Calculated properties

Crystal  Symmetry  Method  R(450 nm) [%]  R(550 nm) [%]  R(633 nm) [%]  R(650 nm) [%]
AlPt6Ti  No. 123  DFT-r2SCAN  68  62  59  58